Computed values

- a-InGaZnO (In:Ga:Zn = 2:1:2), nearest metal to an H on metal at interstitial H (charge -1): DFT-r2SCAN (remark: such values missed their lab check; a learned potential made the glass; some sites include a lasting rearrangement of the glass; most sites probably have a lower form) absolute ⁶⁷Zn C_Q (mean of 9 sites where that metal is Zn) 19.4 MHz, ⁶⁷Zn C_Q magnitude (min of 9 Zn sites) 9.9 MHz, greatest magnitude of C_Q = e²qQ/h for ⁶⁷Zn among 9 sites where the species is Zn 37.5 MHz, 1σ spread in the magnitude of C_Q(⁶⁷Zn) across 9 Zn sites 7.6 MHz